[DFT (PBE)] La2Ni8AlGa (P-6m2, No. 187) (remark: doubtful: it includes the strain energy of another functional's geometry): mixing enthalpy with respect to P-6m2 LaNi4Al and P-6m2 LaNi4Ga = -0.055 meV per atom